Simulation summary

| compound | case | theory | remark | ε(0/-1) above E_V of bixbyite In2O3 [eV] | ε(-1/-2) above E_V of bixbyite In2O3 [eV] | ε(-2/-3) above E_V of bixbyite In2O3 [eV] |
|---|---|---|---|---|---|---|
| vacant In site near the interface of amorphous Al2O3 on bixbyite-phase In2O3(001) | site in bixbyite In2O3, depth 3.7 Å, origin at interface 1 | TASK | one site in one model; a metastable level in HSE06; the same calculation in HSE06 missed its lab check | 1.37 | 0.76 | 1.14 |